[r2SCAN] Y-Pt-Au compound YPt2Au3 in Imm2: magnetization M = 0.00 Bohr magnetons per atom
[r2SCAN] α-CdP2: shear modulus of elasticity = 30 GPa, Young's modulus of elasticity = 78 GPa
[r2SCAN] La3Ni3Si (lanthanum nickel silicide) in C2/m: shear modulus of elasticity = 10 GPa, Young's modulus of elasticity = 30 GPa
[an optimally tuned hybrid (PBE-based, with a spin-orbit correction)] Ag2SrSiSe4 in I222: calculated difference between the minimum direct gap and the fundamental gap with the optimally tuned hybrid functional = 0.51 eV